formula & case & theory & remark & initial-state Zn 1s binding-energy shift (relative to its element's mean in the defect-free film) [eV] & initial-state Zn 1s binding-energy shift (relative to the same atom without the defect) [eV] \\
\hline
amorphous InGaZnO4 of low density (5.24 g/cm³) & Zn atom (neighbours O at 1.93, 1.95 and 2.03 Å; H at 1.85 Å; nearest metal In at 2.96 Å; 1.85 Å from the defect) at an O vacancy holding one H (charge +1; as H on metal; the missing O was bonded to 1 In and 2 Zn; nearest metals In at 1.9 Å, Zn at 2.2 Å, Zn at 2.3 Å, Zn at 3.3 Å and In at 4.1 Å) & r2SCAN & not checked against measurements; a learned potential made the glass; includes a lasting rearrangement of the glass; without the cell's charged background, about 0.2 eV higher per unit of positive charge; with the core hole its sign may differ & 0.50 & 0.61 \\